First-principles data

When an F atom (bonded to C, and to Hf of the surface) of intact adsorbed CHF3 on fluorinated monoclinic HfO2(-111), with 18.3 F per nm² (coverage 0.76 per nm²) is calculated with PBEsol ΔSCF on r2SCAN+rVV10 geometries (remark: its lab check passed, but had no case like this; the surface is metastable, as it has a lower form), the core-level F 1s binding energy (from the vacuum level of the adsorbate-free surface, calibrated to one measured line) is 694.05 eV.